Simulation summary

According to DFT (PBEsol), RbCaSbI₆ in P312, No. 149 has a G_VRH of 3.07 GPa, a Hill-averaged Young's modulus of 8.19 GPa, an elastic stiffness c11 of 18.92 GPa, an elastic stiffness c12 of 11.11 GPa and an elastic stiffness c13 of 6.90 GPa.

According to B3LYP, CdTiSeO₆ in P312, No. 149 has a computed min. direct gap of 3.788 eV, a G_VRH of 49.45 GPa, a Hill-averaged Young's modulus of 131.2 GPa, an elastic stiffness c11 of 276.4 GPa, an elastic stiffness c12 of 143.0 GPa and an elastic stiffness c13 of 62.32 GPa.

At the B1WC level, YScIn₂N₄ in I4̄m2, No. 119 (+4.5% biaxial strain in the (001) plane) shows a computed min. direct gap of 2.425 eV.

According to DFT (PBEsol), Sc₂SbAsSe₆ in Pm, No. 6 has a ΔE_f of -0.92 eV atom⁻¹.

According to SG4, MgZrN₂ in I4₁/amd, No. 141 has a volume per atom of 11.2 Å³/atom.

According to hybrid DFT (HSE06), NbNiCd in F4̄3m, No. 216 has a computed bandgap of 0.00 eV.

According to revTPSS, NbPtZn in P-6m2 has a volume per atom of 15.2 Å³/atom.

At the rSCAN level, MoPt₃ in P6₃/mmc, No. 194 (remark: doubtful: it includes the strain energy of another functional's geometry) shows a ΔE_f of -0.25 eV atom⁻¹.

At the DFT (r2SCAN) level, MgCd₃Zn₂Se₆ in P3m1, No. 156 (+0.8% biaxial strain in the (11-20) plane) shows a volume per atom of 26.6 Å³/atom.

At the PET-OMAD-S (machine-learned potential) level, Pt4Al7Sn in P-43m shows a volume per atom of 17.7 Å³/atom.

According to WC, NaAg₂InCl₆ in R3, No. 146 has a CBM effective mass of 0.41 m0.

According to MS-B86bl, HfSn₃Zr₄N₂ in Fmmm, No. 69 has a volume per atom of 19.4 Å³/atom.